Computed values

W2Mo (space group Fmmm); PET-OMat-S (machine-learned potential); ΔHf: -0.01 eV/atom
trigonal Ga4N3As (space group P3m1), -3% [1-100] uniaxial strain; PET-MAD-S 1.6 (machine-learned potential); frequency of the lowest Γ-point optical mode (negative values denote imaginary frequencies): 63.43 1/cm
orthorhombic RhAsSe (space group Pca2_1); DFT (LDA) (remark: doubtful: it includes the strain energy of another functional's geometry); ΔHf: -0.63 eV/atom
monoclinic LuAlCl6 (space group C2); DD-r²SCANH+SOC; calculated band-gap energy: 8.14 eV